At the r²SCAN+U level, YCrWO6 (space group Pna21) shows a rms displacement along one axis at 298 K (Y) of 0.062 Å, a rms displacement along one axis at 298 K (Cr) of 0.055 Å, a rms displacement along one axis at 298 K (W) of 0.050 Å and a rms displacement along one axis at 298 K (O) of 0.070 Å.
According to r²SCAN, ZnBeS2 (space group Pmn2_1, orthorhombic) has a rms displacement along one axis at 298 K (Zn) of 0.094 Å, a rms displacement along one axis at 298 K (Be) of 0.091 Å and a rms displacement along one axis at 298 K (S) of 0.079 Å.
At the r²SCAN+rVV10 level, AgF2 (space group Pbcn) shows a rms displacement along one axis at 298 K (Ag) of 0.104 Å and a rms displacement along one axis at 298 K (F) of 0.130 Å.
At the r²SCAN level, La2MgO2Se2 (space group P-4m2, tetragonal) shows a rms displacement along one axis at 298 K (La) of 0.077 Å, a rms displacement along one axis at 298 K (Mg) of 0.106 Å, a rms displacement along one axis at 298 K (O) of 0.086 Å and a rms displacement along one axis at 298 K (Se) of 0.101 Å.
At the r²SCAN level, rock-salt MnN (space group Fm-3m) shows a rms displacement along one axis at 298 K (Mn) of 0.062 Å and a rms displacement along one axis at 298 K (N) of 0.071 Å.
According to r²SCAN, Na2Ta4O11 (space group R-3c, rhombohedral) has a rms displacement along one axis at 298 K (Na) of 0.140 Å, a rms displacement along one axis at 298 K (Ta) of 0.065 Å and a rms displacement along one axis at 298 K (O) of 0.084 Å.
At the r²SCAN level, Sr2Ga2O5 (space group Pbca) shows a rms displacement along one axis at 298 K (Sr) of 0.087 Å, a rms displacement along one axis at 298 K (Ga) of 0.074 Å and a rms displacement along one axis at 298 K (O) of 0.094 Å.
According to r²SCAN, Pt2Al3 (space group P-3m1, trigonal) has a rms displacement along one axis at 298 K (Pt) of 0.063 Å and a rms displacement along one axis at 298 K (Al) of 0.076 Å.
At the r²SCAN level, Ca6CoN5 (space group P6_3/mcm, hexagonal) shows a rms displacement along one axis at 298 K (Ca) of 0.088 Å, a rms displacement along one axis at 298 K (Co) of 0.074 Å and a rms displacement along one axis at 298 K (N) of 0.094 Å.
According to r²SCAN, La3AgSiS7 (space group P6_3, hexagonal) has a rms displacement along one axis at 298 K (Ag) of 0.111 Å, a rms displacement along one axis at 298 K (La) of 0.087 Å, a rms displacement along one axis at 298 K (Si) of 0.084 Å and a rms displacement along one axis at 298 K (S) of 0.093 Å.
At the r²SCAN level, In(SeO3)(OH) (space group P-1, triclinic) shows a rms displacement along one axis at 298 K (In) of 0.091 Å, a rms displacement along one axis at 298 K (H) of 0.212 Å, a rms displacement along one axis at 298 K (Se) of 0.094 Å and a rms displacement along one axis at 298 K (O) of 0.119 Å.
According to r²SCAN+U, MgNiP2O7 (space group P-1, triclinic) has a rms displacement along one axis at 298 K (Mg) of 0.076 Å, a rms displacement along one axis at 298 K (Ni) of 0.076 Å, a rms displacement along one axis at 298 K (P) of 0.063 Å and a rms displacement along one axis at 298 K (O) of 0.087 Å.